Within GGA-PBEsol, TiW2Al5 (P4/mmm, tetragonal) (uniaxial ε_[110] = +1%, ε⊥ = 0) is found to have a density of states within about 0.2 eV of the Fermi energy of 0.630 states/eV per atom, an E(ε) − E(0) of 1.427 meV/atom and a uniaxial stress σ (positive in tension) of 3.036 GPa.